First-principles data

At the DD-PBE0 on HSE06 geometries level, the complex formed by titanium on the silicon site and chlorine on the carbon site (Ti_Si–Cl_C) in 4H-SiC [P6₃mc, No. 186] (4H polytype, charge +1, spin 1, on the quasi-cubic site of C and the quasi-cubic site of Si, about Cs symmetry, nucleus: Ti with 4 C at 1.96 to 2.38 Å, 1 Cl at 2.41 Å and 1 Si at 2.63 Å, part of the defect and with the most spin) (remark: not checked against measurements; the ground state is unsure) shows a quadrupole coupling constant eQV_zz/h for titanium-47 of 52.3 MHz.
At the DD-PBE0 on HSE06 geometries level, Ir on Ti's site in rutile TiO2 [P42/mnm] (charge +2, spin 3/2, about D2h symmetry, nucleus: Ti with 6 O at 1.93 to 2.06 Å, 3.63 Å from the atom with the most spin, mean of 4 alike) (remark: not checked against measurements) shows a quadrupole coupling constant eQV_zz/h for titanium-47 of -21.6 MHz.
At the PBEsol on HSE06 geometries level, the complex formed by titanium on the aluminum site and sulfur on the nitrogen site (Ti_Al–S_N) in aluminum nitride (AlN) (charge +1, spin 1/2, about Cs symmetry, nucleus: Ti with 4 N at 1.91 to 2.38 Å and 1 S at 2.36 Å, part of the defect and with the most spin) (remark: not checked against measurements) shows a quadrupole coupling constant eQV_zz/h for titanium-47 of -27.4 MHz.
According to PBEsol on HSE06 geometries, the complex formed by titanium on the hafnium site and magnesium on the hafnium site (Ti_Hf–Mg_Hf) in monoclinic HfO₂ (charge -1, spin 1/2, about C1 symmetry, nucleus: Ti with 7 O at 1.78 to 2.40 Å, part of the defect, 4.2 Å from the atom with the most spin) (remark: not checked against measurements; this charge is never the stable one) has a quadrupole coupling constant eQV_zz/h for titanium-47 of -22.0 MHz.
According to r²SCAN on HSE06 geometries, Ag on Ti's site in tetragonal SrTiO3 [I4/mcm] (charge -1, spin 1, about C1 symmetry, nucleus: Ti with 6 O at 1.88 to 2.05 Å, 3.93 Å from the atom with the most spin, mean of 2 alike) (remark: not checked against measurements; some of the distortion may be the host's own) has a quadrupole coupling constant eQV_zz/h for titanium-47 of -21.6 MHz.